DFT results

According to PBEsol, the (110) surface of ScAg2Al (space group Fm-3m, No. 225) (9.2 Å thick layer) has a mean density of states in a window of roughly ±0.2 eV centred on EF of 0.548 states/eV per atom. At the PBE level, the (001) surface of NbGe2 (space group I4/mmm, No. 139) (17.0 Å thick layer) shows a mean density of states in a window of roughly ±0.2 eV centred on EF of 0.320 states/eV per atom. At the PBE level, 3R-TaS2 shows a mean density of states in a window of roughly ±0.2 eV centred on EF of 0.727 states/eV per atom and an average Fermi velocity of 2.802 10⁵ m/s. According to r²SCAN, Ti4CN3 (space group C2/m, No. 12) has a mean density of states in a window of roughly ±0.2 eV centred on EF of 0.353 states/eV per atom. At the revPBE level, the (101) surface of CsMn2P2 (space group I4/mmm, No. 139) (7.3 Å thick layer) shows a mean density of states in a window of roughly ±0.2 eV centred on EF of 0.415 states/eV per atom, a DOS spin polarization near EF of -49.42 % and a max. atomic spin moment ms of 3.119 μ_B. At the PBEsol level, the (110) surface of CdO (space group Fm-3m) (5.0 Å film) shows a mean density of states in a window of roughly ±0.2 eV centred on EF of 0.307 states/eV per atom. At the r²SCAN level, the (110) surface of NiS (space group Fm-3m, No. 225) (13.2 Å thick layer) shows a mean density of states in a window of roughly ±0.2 eV centred on EF of 0.743 states/eV per atom. At the PBEsol+SOC level, a (001) slab of WMo (t_film ≈ 13 Å, surface ∥ parent {110}_cubic, outermost Mo → Nb) (remark: doubtful: the average over energy may be far from the value at the Fermi level itself, and can even change the other way) shows a mean density of states in a window of roughly ±0.2 eV centred on EF of 0.717 states/eV per atom.